Simulation summary

rev-vdW-DF2//r²SCAN+rVV10 predicts that the reaction Ru(tmm)(CO)3 → Ru(tmm)(CO)2* + CO* (Ru(tmm)(CO)3 = tricarbonyl(trimethylenemethane)ruthenium) at a full inhibitor layer of benzaldehyde (bound by benzaldehyde → C7H5O* + ½ H2; 2.5 per nm²), less one molecule per cell, on bare Ru(0001) (1.57 nm² cell) (remark: not checked against measurements; the inhibitors move aside, over an unknown barrier) has a reaction energy (from the separated reactants to the adsorbed products) of -2.20 eV.
rev-vdW-DF2 predicts that the reaction CH2CCH2* → CH2CCH* + H* on Mo(111) (remark: not checked against measurements) has a reaction energy (each species adsorbed separately) of -0.79 eV.